Computed values

Within rev-vdW-DF2//r²SCAN+rVV10, the reaction N-H* + RuCp2 → N-Ru(C5H5)* + CpH (RuCp2 = bis(cyclopentadienyl)ruthenium) at a full inhibitor layer of butanal (bound by butanal → C4H8O*; 0.9 per nm²) on a-Si3N4 surface bearing 4.3 NH2 groups and 4.3 NH groups per nm² (1.16 nm² cell) (remark: not checked against measurements; its edge-sharing tetrahedra may be unusually reactive; one patch of a glass that a learned potential made; the slab has a lower form) is found to have a saddle-point energy relative to the isolated reactants of 1.63 eV, an activation barrier from the adsorbed state of 2.42 eV, an inhibitor-induced shift in transition-state energy (inhibited minus uninhibited surface, each at its best site) of -0.09 eV, a reaction energy before product desorption, relative to the separated reactants of 0.91 eV and a ΔE_r for non-interacting reactants going to non-interacting products of 2.09 eV.